Computed values

orthorhombic V2MoO8 in Cmm2, [001] axis strained uniaxially by -2% by DFT (PBEsol) (remark: without LO-TO splitting) => top zone-centre optical mode 953 1/cm
MgCu2GeTe4 in I-42m by DFT (r2SCAN) (remark: without LO-TO splitting) => top zone-centre optical mode 262 1/cm
Rb2SCl6 in Fm-3m, +1% uniaxial strain along [111], other dimensions held by PBEsol+D3(BJ) (remark: without LO-TO splitting) => top zone-centre optical mode 360 1/cm
rhombohedral HfTiOS in R3m by MACE-MPA-0 (machine-learned potential) (remark: without LO-TO splitting) => top zone-centre optical mode 303 1/cm
Ti5Ga in Cmmm, +3% uniaxial strain along [001], other dimensions held by SevenNet-0 (machine-learned potential) (remark: doubtful: it relaxed to a cell whose proportions differ from the given one's by over 8%; without LO-TO splitting) => top zone-centre optical mode 165 1/cm
rhombohedral In2Al5As4Bi3 in R3m by DFT (r2SCAN) (remark: without LO-TO splitting) => top zone-centre optical mode 363 1/cm
orthorhombic TiNbGaAl in Pmmm by MACE-MPA-0 (machine-learned potential) (remark: without LO-TO splitting) => top zone-centre optical mode 271 1/cm
orthorhombic Sr2AgAuCu2Si4 in C222 by DFT (PBEsol) (remark: without LO-TO splitting) => top zone-centre optical mode 378 1/cm